First-principles data

PdPtSi (F-43m, No. 216) | LAK | near-Fermi-level density of states (DOS, window half-width ≈ 0.2 eV): 0.450 states/eV per atom | mean Fermi velocity ⟨vF⟩: 6.865 10⁵ m/s